Calculated properties

According to rev-vdW-DF2, SiH2Cl on the Sc/Si-terminated ScSi(010) surface (c < a < b setting) (remark: some starts fell apart, so it may be short-lived) has a q_Bader(ads) of -1.04 e.
At the DD-PBE0 + transition-state theory with r²SCAN prefactors level, F at an interstitial site in amorphous In-Ga oxide (In:Ga = 1:5 at. ratio) (average over sites) (remark: a learned potential made the glass; not checked against measurements; a lower hop is often missed; one hop doesn't show how mobile it is) shows a decimal logarithm of the per-second rate for F hopping to another site over the lowest barrier, charge -1, at 100 °C of 0.5, a decimal logarithm of the per-second rate for F hopping to another site over the lowest barrier, charge -1, at 250 °C of 4.0 and a decimal logarithm of the per-second rate for F hopping to another site over the lowest barrier, charge -1, at 400 °C of 6.0.